Calculated properties

According to rev-vdW-DF2, the reaction Co(CH3NC(CH3)NCH2)(Me-amd)* → Co(Me-amd)* + CH3NC(CH3)NCH2* on Co/Si-terminated CoSi2(110) (Me-amd: N,N'-dimethylacetamidinate) has a length of the breaking Co-N bond in the transition state of 2.33 angstrom, a magnitude of the imaginary vibrational wavenumber at the saddle point, slab kept rigid of 37 cm-1, a net adsorbate charge at the transition state from Bader analysis of -1.27 e and a ΔZPE‡ (forward) of -0.06 eV.